First-principles data

When Al,Ge-codoped t-HfO2 (P42/nmc) with 12.5% Al and 6.25% Ge on the cation sublattice and 3.12% of O sites vacant for charge compensation (stress-free, one quasi-random Hf26Al4Ge2O62 cell) is calculated with HSE06 on r2SCAN+rVV10 geometries (remark: not checked against measurements; the tetragonal cell is distorted, and is tetragonal only on average), the calculated bandgap energy (counting any defect levels) is 5.74 eV.

We ran GGA-PBEsol on the non-polar Pbcn phase of Hf0.5Zr0.5O2 (clamped to the polar phase's (001) plane at -1% biaxial strain, in its own lowest orientation, one quasi-random Hf16Zr16O64 cell) (remark: not checked against measurements) and found that its calculated bandgap energy is 4.58 eV.

When monoclinic (P21/c) Hf0.5Zr0.5O2 with Ti on 25% of the cation sites (stress-free, one quasi-random Hf12Zr12Ti8O64 cell) is calculated with HSE (remark: not checked against measurements), the calculated bandgap energy (counting any defect levels) is 4.50 eV.

When polar orthorhombic (Pca21) Hf0.5Zr0.5O2 with Mg on 3.12% of the cation sites and compensating vacancies on 1.56% of the O sites ((111) film at -3% biaxial strain, one quasi-random Zr16Hf15MgO63 cell, uniform polarization reversal with the polar and spacer layers swapping roles) is calculated with HSE06 on r2SCAN+rVV10 geometries, the calculated bandgap energy (at the transition state) is 5.37 eV.

When polar orthorhombic (Pca21) ZrO2 with Y on 6.25% of the cation sites and compensating vacancies on 1.56% of the O sites ((111) film at 0% biaxial strain, one quasi-random Zr30Y2O63 cell, uniform polarization reversal with oxygen crossing the cation planes, through Pbcm) is calculated with HSE06 on r2SCAN+rVV10 geometries, the calculated bandgap energy (at the transition state) is 4.72 eV.

We ran HSE06 on r2SCAN+rVV10 geometries on the tetragonal P42/nmc phase of ZrO2 with 1.56% of the O sublattice left vacant without charge compensation (clamped to the polar phase's (111) plane at 0% biaxial strain, in its own lowest orientation, Zr32O63 cell) (remark: not checked against measurements) and found that its calculated bandgap energy (counting any defect levels) is 2.24 eV.

When non-polar orthorhombic HfO2 (space group Pbcn) doped with 3.12 cat.% Sr and charge-balanced by oxygen vacancies on 1.56% of oxygen sites (stress-free, one quasi-random Hf31SrO63 cell) is calculated with HSE06 on r2SCAN+rVV10 geometries (remark: not checked against measurements), the calculated bandgap energy (counting any defect levels) is 5.31 eV.

We ran HSE06 on r2SCAN+rVV10 geometries on Be-doped rock-salt MgO (4 Be replacing Mg in 16 formula units) (lowest arrangement found, stress-free, space group Pmn21) (remark: not checked against measurements) and found that its calculated bandgap energy is 6.61 eV.